At the rVV10 level, β-MgCl2 (space group P-3m1) (under +1% of biaxial strain in the (0001) plane) shows a calculated widest gap near the Fermi level of 4.960 eV and a calculated gap between filled and empty levels of 4.960 eV. As measured, unstrained MgCl2 (R-3m) has a band gap of 9.2 eV.

According to MACE-MPA-0 (machine-learned potential), a neutral Ti-on-Nb antisite defect (Ti_Nb) in NbTiCN (space group P4/mmm, no. 123) (32 atoms per supercell, pure elements as reference) has a formation energy of -1.04 eV.

At the r2SCAN+D3(BJ) level, CdSn5O6 (space group Pmm2) shows a lattice constant a of 3.789 Å, a lattice constant b of 11.34 Å and a lattice constant c of 4.695 Å.

According to PBEsol, the (0001) surface of Hg3Li (space group P63/mmc) (12.0 Å film) (remark: doubtful) has a density of states within about 0.2 eV of the Fermi level of 0.423 states/eV per atom.